Simulation summary

| compound | symmetry | method | volumetric mass density [g/cm^3] | decomposition energy ΔEd (compound minus competing phases) [meV per atom] | cohesive energy per atom [eV per atom] |
|---|---|---|---|---|---|
| Ga3SbAs2 | I-4m2, no. 119 | r²SCAN+rVV10 | 5.45 | 24 | 3.34 |